## platinum selenide PtSe<sub>4</sub> in No. 14, two-dimensional crystal, 1-layer
DFT-LDA results
work function Φ: 4.99 eV

## Na2US3 (0 1 0) surface in C2/m, thickness t = 5.9 Å
DFT (PBEsol) results
mean distance to the closest neighbouring atom: 2.620 Å
slab thickness between the outermost nuclei: 4.280 Å
minimum interatomic distance: 2.489 Å

## Ca-Pt-Au compound CaPt<sub>4</sub>Au<sub>8</sub> in No. 12, silver at the gold position (AgAu) (next to 6 Au and 4 Pt), 1 out of 16
vdW-DF-cx results
average DOS within approximately ±0.4 eV of the Fermi level: 0.474 states/eV per atom

## Mn-Au-In compound MnAu<sub>5</sub>In in No. 123, tin at the indium position (SnIn), 1 out of 4
HSE06 hybrid DFT results
average DOS within approximately ±0.4 eV of the Fermi level: 0.295 states/eV per atom
spin polarisation near the Fermi level: -10.07 %
net spin magnetic moment per cell: 19.22 μB
highest spin moment of any atom: 4.623 μB

## yttrium nickel arsenide Y<sub>2</sub>NiAs<sub>2</sub> in No. 194, (11-20) surface plane, 6.1-Å-thick slab
HSE03 results
electron affinity: 3.61 eV

## Mn-Cu-Al compound MnCu<sub>3</sub>Al<sub>4</sub> in No. 123
SevenNet-l3i5 (machine-learned potential) results
Hill-averaged shear modulus G<sub>H</sub>: 28.71 GPa
Young's modulus E in the Hill approximation: 80.19 GPa
elastic stiffness constant C<sub>11</sub>: 182.8 GPa
elastic stiffness constant C<sub>12</sub>: 105.5 GPa
elastic stiffness constant C<sub>13</sub>: 123.2 GPa
elastic stiffness constant C<sub>33</sub>: 125.5 GPa

## D022 NbPd<sub>3</sub> in No. 139, tantalum at the niobium position (TaNb), 1 out of 9
r2SCAN meta-GGA results
unit-cell parameter a: 3.900 Å
lattice parameter c: 8.023 Å
⟨d<sub>NN</sub>⟩ (dopant site, 12-fold coordination): 2.778 Å
relative change in mean atomic volume: -0.059 %

## indium gallium telluride In<sub>2</sub>GaTe<sub>3</sub> in No. 139, (100) surface plane, 8.6-Å-thick slab
DFT-LDA results
remark: doubtful: it includes the strain energy of another functional's geometry
specific surface energy: 0.42 J/m²

## Co-Ni compound Co<sub>3</sub>Ni<sub>5</sub> in No. 10
EAM (force field) results
bulk elastic modulus: 180 GPa

## At<sub>2</sub>Cl<sub>2</sub>Cs<sub>2</sub>Sn in No. 139, (100) surface plane, 13.9-Å-thick slab
HSEsol results
calculated band gap E<sub>g</sub>: 2.38 eV

## Heusler NbNi<sub>2</sub>Sn, neutral nickel monovacancy (VNi), 32-site supercell
OFR2 results
average DOS within approximately ±0.4 eV of the Fermi level: 0.673 states/eV per atom

## KSnFBr2 in P21/m, sheet, 2 layers
HSE12s results
electron affinity: 2.68 eV